Computed values

Within DD-PBE0, (N2)_i in low-density a-InGaZnO4 (ρ = 5.24 g cm⁻³) (at the edge of a void, where it stays intact as N2 at net charge 0, neither N attached to a metal, electron chemical potential at the CBM, N2 gas reservoir) (remark: a learned potential made the glass; not checked against measurements; without dispersion; one site in one model) is found to have an E_f (q = 0) of 0.00 eV.
Within HSE06 ΔSCF, an As atom (bonded to 1 Al at 2.43 Å, 1 Ga at 2.44 Å and 1 In at 2.61 Å; 4.5 Å from the defect's centre; 1.0 Å into the In0.5Ga0.5As from the interface) at an As dangling bond (backed by one Al, one Ga and one In) (charge -1; 0.8 Å into the In0.5Ga0.5As from the interface) in a stack of Al2O3 on In0.5Ga0.5As(001) (As-term.) (remark: atoms' shifts narrowly missed their lab check; one small model of the interface; the alloy is an ordered stand-in) is found to have an As 3d BE shift (reference: mean line position inside defect-free In0.5Ga0.5As) of -0.90 eV.
An inhibitor layer of 3-hexyne (bound by hexyne → C6H9* + ½ H2) on bare Co(0001) surface (in-plane cell area 1.47 nm²) was studied in RPBE//r2SCAN+rVV10 (remark: r2SCAN+rVV10 missed its lab check on layers' densities and losses), where its reaction energy per added molecule from 0 to 0.7 per nm² equals -0.74 eV, its reaction energy per added molecule from 0.7 to 1.4 per nm² equals -0.61 eV, its reaction energy per added molecule from 1.4 to 2 per nm² equals -0.54 eV, its reaction energy per added molecule from 2 to 2.7 per nm² equals 0.34 eV, its reaction energy per added molecule from 2.7 to 3.4 per nm² equals 2.19 eV and its reaction energy per added molecule from 3.4 to 4.1 per nm² equals 3.56 eV.
Within rev-vdW-DF2//r2SCAN+rVV10, the reaction SiH2CH3* → SiH2* + CH3* (decomposition of an adsorbed fragment; the group's CH3 moves to a surface Si atom that is bonded to its site, and its Si atom bonds to a surface Si atom that is bonded to its site) at neighbouring atoms of two dimers in one row (Si-SiH2CH3 and Si-H) on clean Si(001)-(2×1) apart from the reaction site (in-plane supercell area 2.36 nm²) (remark: r2SCAN+rVV10 missed its lab check on barriers; a bare dimer is flat rather than buckled in some state) is found to have an activation barrier of 0.97 eV and an energy barrier of the reverse step of 1.09 eV.
Hacac adsorbed on Co/Si-terminated CoSi(100) (Hacac: acetylacetone (enol)) was studied in rev-vdW-DF2 (remark: this method missed its lab check on binding energies), where its adsorption free energy in the harmonic approximation at 200 °C and 10 Pa equals -0.15 eV, its adsorption free energy in the harmonic approximation at 300 °C and 10 Pa equals 0.16 eV and its adsorption free energy in the harmonic approximation at 400 °C and 10 Pa equals 0.46 eV.
Within r2SCAN+rVV10//rev-vdW-DF2, the reaction Al(Me-amd)(CH3)2* → Al(CH3)2* + Me-amd* on Al-terminated RuAl(100) (Me-amd: N,N'-dimethylacetamidinate) (remark: this method puts whole depositions too far uphill) is found to have a reaction energy with each species adsorbed separately of 0.20 eV.
Within RPBE-D3//r2SCAN+rVV10, acetylacetone (enol) adsorbed on bare rutile SnO2(110) (coverage 0.78 per nm², reacted: split into C5H7O2 (on Sn) and H (on O), 1 O-H bond opened) (remark: depends on the slab's thickness; other products may be lower) is found to have a reaction energy for chemisorption from the gas, with reaction at the surface (negative = exothermic) of -2.28 eV.
Within r2SCAN+rVV10, Al/1H-MoTe2 monolayer with one upper-face Te monovacancy (one Al atom, no substrate) (adsorbed from above) (remark: this method missed its lab check) is found to have a height above the mid-plane of the sheet of 1.16 Å.
Within ωB97M-V/C-PCM//B3LYP-D4 with no outer waters, the aqueous equilibrium [BF(OH)2] + HF ⇌ [BF2(OH)(H2O)] (remark: not checked against measurements, and ωB97M-V/SMD's mean absolute error on binding constants is 8.1 log units) is found to have a base-10 logarithm of the equilibrium constant at 25 °C of 1.1.
Within one-shot HSE06 on r2SCAN+rVV10 orbitals and geometries, a free-standing (110) film of 4 cation layers cut from non-polar orthorhombic (Pbcn) ZrO2 (indexed on a 5.0 × 5.6 × 5.2 Å cell, with 2 H2O taken up on each face per 39 Å² cell) (remark: not checked against measurements; the Pbcn crystal isn't quite a minimum; it may have no barrier to the lower form; sensitive to the arrangement of H; only metastable; the k-mesh can miss a band edge) is found to have an E_vac − E_CBM(bulk) averaged over both faces of 1.35 eV.
The I_2 stacking fault on (0001) in GaAs (No. 186) was studied in HSE06 on r2SCAN geometries, where its planar fault energy equals -48.1 mJ/m².
Co(CH2CHCH2)(CO)3 adsorbed on Al/Co-terminated CoAl(110) was studied in RPBE//rev-vdW-DF2 (remark: the same calculation in rev-vdW-DF2 missed its lab check), where its adsorption energy E_ads (negative = bound) equals 0.50 eV and its formation energy referenced to solid Co and gas-phase CH4, H2O and H2 equals 10.12 eV.
The laterally shifted antiphase boundary on (110) in BeTe (No. 216) (translation state displaced in-plane from the ideal structure, recurring with a period of 30 Å) was studied in HSE06 on r2SCAN geometries (remark: not checked against measurements), where its theoretical band gap reduction equals 0.103 eV, its VBM shift relative to the perfect crystal equals 0.070 eV, its CBM shift relative to the perfect crystal equals -0.033 eV and its theoretical E_g without the fault equals 2.690 eV.
Within rev-vdW-DF2, Mo(HF)N adsorbed on Mo/N-terminated β-Mo2N(001) (remark: some starts fell apart, so it may be short-lived) is found to have a sum of net atomic Bader charges over the adsorbate of -0.56 e, a work-function difference between the surface with and without the adsorbate, one adsorbate per 1.08 nm² of 0.14 eV and a highest harmonic vibrational frequency of the adsorbate of 2265 cm⁻¹.
Ge-Si bond breaking by F⁻(aq) in SiGe modeled as a Ge(OH)3-SiH3 cluster (3 extra explicit H2O, [etchant] = 1 M, associative pathway) was studied in PBE0-D3(BJ)/SMD//B3LYP-D4 (remark: this method missed its lab check), where its relative Gibbs energy of the post-reaction complex (25 °C, separated reactants as zero) equals 12.8 kJ/mol.
Al in place of one Si atom in the top plane of the Si-terminated C49-TiSi2(021) surface (axes a < c < b) was studied in RPBE on rescaled rev-vdW-DF2 geometries (remark: the same calculation in rev-vdW-DF2 missed its lab check on pure metals; the real surface would probably be partly covered by its own adatoms; metastable, as the impurity lies lower away from the site), where its ΔE_sub (Al from Al(s), Si to Si(s)) equals 0.33 eV and its energy of the impurity at this site relative to the same kind of site 5.4 Å deep (negative means more stable here) equals 0.02 eV.
Within detailed balance with unit sticking on RPBE//rev-vdW-DF2, surface-bound SiI2 on silicon-terminated Mo3Si(110) (remark: the same calculation in rev-vdW-DF2 missed its lab check on binding energies; some starts fell apart, so it may be short-lived) is found to have a log10(k_des/s⁻¹) at 200 °C of -1.4, a log10(k_des/s⁻¹) at 300 °C of 1.8 and a log10(k_des/s⁻¹) at 400 °C of 4.0.
Within r2SCAN-D4//ωB97X-D3(BJ), gaseous Ti(OEt) (name: ethoxotitanium) (remark: not checked against measurements; a ground state's spin is unsure) is found to have a VIE of 6.15 eV, an adiabatic ionization energy (AIE) of 5.95 eV, an EA (vertical) of 0.52 eV and an adiabatic electron affinity (AEA) of 0.56 eV.
Within PBEsol on r2SCAN geometries, one impact of a neutral 6.8 eV Xe atom on bare Pt(111) surface (incident axis tilted 30° from the surface normal, two top-layer Pt atoms 2.00 and 1.15 Å off axis, slab T = 0 K, at the time step of largest force on the projectile) (remark: not checked against measurements; one trajectory, not a mean) is found to have a PE vs. resting slab + distant projectile of 2.91 eV.
Within detailed balance with unit sticking on r2SCAN+rVV10//rev-vdW-DF2, atomic F adsorbed on Si-terminated tetragonal WSi2(112) (remark: the same calculation in rev-vdW-DF2 missed its lab check on binding energies) is found to have a log10(k_des/s⁻¹) at 200 °C of -44.6, a log10(k_des/s⁻¹) at 300 °C of -34.3 and a log10(k_des/s⁻¹) at 400 °C of -27.0.
the third transition state in the aqueous cleavage of the Si-O bond of Si(OH)-O at a corner of the prism Si6O9, on the edge between its two triangles, whose other corners bear H (a cluster model of SiO2) by HF (3 further explicit waters, etchant at 1 mol/L, associative path; at this point: Si-O breaks) was studied in B3LYP-D4/C-PCM, where its Si(central)–O(leaving) bond length equals 2.122 Å and its abs(ν_imag) equals 70 cm⁻¹.
the gas-phase reaction In(NEt2) → In + NEt2 was studied in a collision-limit estimate on ωB97M-V//PBE0-D3(BJ) (remark: not checked against measurements; spin-orbit coupling is treated only roughly), where its log10 k_∞ (s⁻¹), upper bound, 200 °C equals -9.6, its log10 k_∞ (s⁻¹), upper bound, 300 °C equals -5.0 and its log10 k_∞ (s⁻¹), upper bound, 400 °C equals -1.8.
Within PBE0-D3(BJ), the gas-phase reaction [Sn(NEtMe)2]2 → 2 Sn(NEtMe)2 (remark: not checked against measurements) is found to have an enthalpy of dissociation at 298 K of 122.0 kJ/mol and a reaction entropy at 298 K and 1 bar of 208 J/(mol K).
Within PW6B95-D3(BJ)//ωB97X-D3(BJ), the gas-phase reaction H2O + cyclo[OSiH2OSiH2] → HOSiH2OSiH2OH (second reactant: a molecular model of a siloxane ring of two Si; surface modeled: silica) (remark: not checked against measurements) is found to have an enthalpy of activation at 298 K (singlet pathway, from separated reactants) of 43.7 kJ/mol.
gaseous GeF2(NH2)2 (name: diaminodifluorogermane) was studied in ωB97M-V//ωB97X-D3(BJ), where its cation relaxation energy (E_relaxed − E_neutral geometry) equals -0.92 eV.
Within DFT (r2SCAN), interstitial H in amorphous In-Si-O with an In/Si atomic ratio of 5/1 (charge +1, hydroxyl O bonded to In at 2.18, 2.26 and 2.29 Å, next O at 1.76 Å from H) (remark: a learned potential made the glass; this method's wavenumbers just missed their lab check) is found to have a harmonic O–H bond-stretching wavenumber of 3396 cm⁻¹, an O-H bond length of 0.981 Å and a Bader charge of H of 0.62 e.
Random substitution of silicon by nickel in Ni2Si (No. 62) (c = 6.2/100 per lattice site, or 19% relative to Si sites only, static ions, directional average) was studied in r2SCAN + Kubo-Greenwood on PBEsol geometries (remark: not checked against measurements), where its residual electrical resistivity equals 80.3 μΩ-cm and its specific residual resistivity of the defects ρ_0/c equals 13 μΩ cm per % of sites.
Within optB86b-vdW, a stack of α-In2Se3-type In2S3 (fourfold side up), α-In2Se3-type In2S3 (fourfold side down) and α-In2Se3-type In2S3 (fourfold side down) (bottom to top) in AcBbA BaAcB AbBcA stacking (stacking listed bottom to top, anions in uppercase) (remark: not checked against measurements; rough, as the gap is nearly or fully closed) is found to have an E_v vs. top-surface vacuum level of -7.158 eV and a CBM vs. vacuum (top surface) of -7.199 eV.
A Zn atom (bonded to 5 O; 3.82 Å from the defect) at an O vacancy holding two H (charge +2; as one H on metal and a hydroxyl; the missing O was bonded to 3 Ga; nearest metals Ga at 1.8 Å, Ga at 2.4 Å, Ga at 2.8 Å, Ga at 2.9 Å and Ga at 3.1 Å) in a-In–Ga–Zn–O with cation ratio In:Ga:Zn = 1:4:1 was studied in HSE06 on r2SCAN geometries (remark: such values missed their lab check; a learned potential made the glass), where its ⁶⁷Zn quadrupole coupling C_Q (eQV_zz/h) equals -6.0 MHz.
V_O + 2 H near the a-Al2O3/a-InGa3Zn2O8 interface (1.2 Å deep in a-Al2O3, measured from interface 1) was studied in TASK (remark: one site in one model; one charge is only metastable; the glass itself may hold the carrier; includes a wider rearrangement of the stack; the same calculation in HSE06 missed its lab check), where its +2/0 CTL referenced to the VBM of amorphous InGa3Zn2O8 equals 2.96 eV.
The reaction O-H* + WCl5 → O-WCl4* + HCl at a full inhibitor layer of (dimethylamino)trimethylsilane (bound by SiMe3(NMe2) + H* → SiC3H9* + C2H7N; 2.8 per nm²) on a-SiO2 (4.1 OH/nm²) (1.45 nm² slab cell, gas phase at 10 Pa) was studied in transition-state theory on r2SCAN+rVV10 (remark: not checked against measurements; one patch of a glass that a learned potential made; the slab has a lower form; with estimated vibrations), where its log10(r_net / s⁻¹) per site at 250 °C, competing reactions neglected equals -16.1, its log10(r_net / s⁻¹) per site at 400 °C, competing reactions neglected equals -12.6 and its log10(r_net / s⁻¹) per site at 550 °C, competing reactions neglected equals -10.3.
the aqueous cleavage of the Si-C bond of SiF3-CH2CH2SiH3 (a cluster model of SiC or SiCO) by water (3 further explicit waters, in pure water, an alternative to the lowest path found, associative path) was studied in LC-ωPBE-D3(BJ)/SMD//B3LYP-D4 (remark: this method missed its lab check), where its maximum Gibbs energy rise from the reactants or any minimum to a later transition state at 25 °C equals 145.1 kJ/mol.